Computed values

Formula & Space group & Method & Remark & r2SCAN+U Boltzmann-transport phonon thermal conductivity anisotropy factor (highest/lowest direction) at room temperature & Lowest directional κ_L at room temperature (r2SCAN+U, phonon BTE) [W/(m·K)] & r2SCAN+U direction-averaged lattice thermal conductivity κ_L at room temperature [W/(m·K)] \\
\hline
MnVO4 & Imma & Boltzmann equation in r²SCAN+U & without scattering by spins & 3.97 & 4.55 & 12.32 \\